First-principles data

At the DFT (r2SCAN) level, Zr₂Ni₂GeSi (P4mm) shows a bulk resistivity at room temperature of 32.5 μΩ·cm.
At the hybrid DFT (HSE06) level, AgGaO2 (I-42d) (-1.2% uniaxial strain along [110]) shows a unit-cell edge length a of 5.081 angstrom, a cell length c of 8.477 angstrom, a density ρ of 6.362 g/cm^3, an average nearest-neighbor distance of 1.978 angstrom, a smallest first-neighbour distance of gallium of 1.844 angstrom and a longest Ga–neighbour distance in the first coordination sphere of 1.845 angstrom.